DFT results

According to HSE06 on r2SCAN geometries, an O atom (bonded to 1 In, 2 Ga and 1 Zn; 3.14 Å from the defect) at an O vacancy holding one H (charge +1; as H on metal; the missing O was bonded to 1 In, 1 Ga and 2 Zn; nearest metals Ga at 2.0 Å, Zn at 2.2 Å, Zn at 2.4 Å, In at 3.0 Å and Ga at 3.1 Å) in amorphous InGaZnO₄ (remark: such values missed their lab check; a learned potential made the glass; the sign means little, as η is near 1) has a C_Q (e²qQ/h) of ¹⁷O of 2.03 MHz.